[r²SCAN+rVV10 shifted to the HSE06 gap] C2H6Zn [P2_1/c, no. 14]: direct-transition absorption onset at α = 1 × 10⁴ cm⁻¹ = 5.68 eV, theoretical absorption threshold measured from the band-gap energy = 0.21 eV, direct-transition absorption onset at α = 10 × 10⁴ cm⁻¹ = 5.88 eV, direct optical absorption coefficient α at λ = 589 nm = 0.00 per μm, maximum theoretical PV efficiency for a 0.5-micrometer-thick absorber (direct absorption only) = 0.0 %
[DFT-r2SCAN] Sr2PtAgIn4 [Amm2, no. 38]: imaginary part of the interband dielectric function at 3 eV = 12, imaginary part of the interband dielectric function at 5 eV = 3.9
[DFT-r2SCAN] ErNiGe2 [Immm, no. 71]: ⟨V_Bader⟩(Er) = 15.5 Å3, ⟨V_Bader⟩(Ni) = 14.3 Å3, ⟨V_Bader⟩(Ge) = 19.3 Å3
[r²SCAN + SOC] Lu6Mn23 [Fm-3m, no. 225]: orbital moment μL of Lu for spins parallel to the a axis = -0.006 μB
[DFT-r2SCAN] Zr3In7 [C2/m, no. 12]: ⟨V_Bader⟩(Zr) = 18.0 Å3, ⟨V_Bader⟩(In) = 24.0 Å3
[DFT-r2SCAN] Pt9Al2Sb [P4/mmm, no. 123]: Fermi-level density of states = 0.44 per eV per atom
[DFT-r2SCAN] MgIrIn [Fddd, no. 70]: unscreened intraband plasma energy = 3.56 eV, lowest principal unscreened plasma frequency = 2.34 eV, position of the lowest plasmon resonance = 14.05 eV, localized surface plasmon resonance quality factor −ε1/ε2 at 633 nm = 0.04, total solar absorptance of an opaque surface = 45 %, visible light transmittance of a 10 nm film = 42 %
[DFT-r2SCAN] Hf2CN [R-3m, no. 166]: mean Bader effective charge QB of Hf = 2.08 e, mean Bader effective charge QB of C = -2.22 e, mean Bader effective charge QB of N = -1.94 e
[r²SCAN+rVV10] NaCeBrCl4 [C2/m, no. 12]: electron effective mass for density of states calculations = 41 m_e, effective density of states for electrons at T = 300 K = 6.6e+21 per cm³, energy separation between the two lowest conduction bands = 0.01 eV, hole mass = 3.3 m_e, hole DOS effective mass = 3.7 m_e, effective valence band density of states (300 K) = 1.8e+20 per cm³
[r²SCAN+rVV10] C24H30N6O6S4 [P-1, no. 2]: mean Bader effective charge QB of C = 0.09 e, mean Bader effective charge QB of H = 0.24 e, mean Bader effective charge QB of O = -1.42 e, mean Bader effective charge QB of N = -1.33 e, mean Bader effective charge QB of S = 1.81 e
[DFT-r2SCAN] La2RhAuZn [P2_1/m, no. 11]: electron occupation of the 5d subshell per gold atom = 9.6, normalized first moment of the occupied Au 5d projected density of states about EF = -4.92 eV, electron occupation of the 3d subshell per zinc atom = 10, normalized first moment of the occupied Zn 3d projected density of states about EF = -7.33 eV
[DFT-r2SCAN] RhPdPt2 [P4/mmm, no. 123]: average on-site plus induced spin moment μs per Rh = 0.56 μB, average on-site plus induced spin moment μs per Pd = 0.37 μB, average on-site plus induced spin moment μs per Pt = 0.22 μB
[DFT-r2SCAN] MgSc3Hf2N6 [C2/m, no. 12] (remark: metallic, and in good metals electrons carry most of the heat): B/G ratio = 1.29, longitudinal acoustic velocity = 7.87 km s⁻¹, vt = 4.85 km s⁻¹, Debye sound velocity vD = 5.35 km s⁻¹, Debye temperature (ΘD) = 710 K, minimum lattice thermal conductivity = 1.9 W/m·K
[DFT-r2SCAN] La3NiGa5 [P-62m, no. 189]: electron occupation of the 5d subshell per lanthanum atom = 2.2, normalized first moment of the occupied La 5d projected density of states about EF = -2.10 eV, electron occupation of the 4f subshell per lanthanum atom = 0.2, normalized first moment of the occupied La 4f projected density of states about EF = -1.43 eV, electron occupation of the 3d subshell per nickel atom = 8.8, normalized first moment of the occupied Ni 3d projected density of states about EF = -1.88 eV
[DFT-r2SCAN] Na2Zr4(AsO4)3(PO4)3 [R32, no. 155]: main component Vzz of the EFG tensor at Na = -0.72 ×10²¹ V/m², EFG asymmetry parameter η at the Na site = 0.00, magnitude of e²qQ/h at the Na site = 1.80 MHz, Na NQR frequency ν_NQR (highest line) = 0.899 MHz, main component Vzz of the EFG tensor at As = 1.24 ×10²¹ V/m², EFG asymmetry parameter η at the As site = 0.52
[DFT-r2SCAN] Fe2Co2Al [R-3m, no. 166]: imaginary part of the interband dielectric function at 0.5 eV = 38, imaginary part of the interband dielectric function at 0.75 eV = 17, imaginary part of the interband dielectric function at 1 eV = 12, imaginary part of the interband dielectric function at 1.25 eV = 12, imaginary part of the interband dielectric function at 1.5 eV = 16, imaginary part of the interband dielectric function at 2 eV = 19